Within GGA-PBEsol, a substitutional Sn impurity at the Ge site (site 1 of 2) in strontium digermanide (space group R3̄m) (1 of 16 replaced) is found to have a substitution energy of -0.03 eV.